{"compound": "amorphous SiO2 with 4.1 OH per nm²", "system": "C atom (in C6H14NSi; bonded to 2 H and 2 C; one of 2 alike) of the adsorbed product of the step O-H* + SiMe3(NC4H8) → O-SiMe2(NC4H8)* + CH4, coverage 0.69 per nm²", "method": "r²SCAN ΔSCF on r²SCAN+rVV10 geometries", "remark": "not checked against measurements; one small patch, and a learned potential made the glass; the surface is metastable, as it has a lower form; the product may have lower forms", "core-level C 1s binding-energy shift (relative to C bonded to 2 H and 2 C in gaseous SiMe3(NC4H8)) [eV]": -0.11, "initial-state part of the C 1s shift (relative to C bonded to 2 H and 2 C in gaseous SiMe3(NC4H8)) [eV]": 0.58, "final-state (screening) part of the C 1s shift (relative to C bonded to 2 H and 2 C in gaseous SiMe3(NC4H8)) [eV]": -0.69}